Computed values

formula	symmetry	case	theory	D(E) averaged from about 0.4 eV below to about 0.4 eV above EF [states/eV per atom]
Mg3Pt12Bi	P4/mmm	neutral Pt vacancy (site 5 of 5), 32-atom cell	BLYP	0.676